KAg₃BaS₃ in P-6c2, No. 188
functional: HSE06
computed least direct gap: 2.78 eV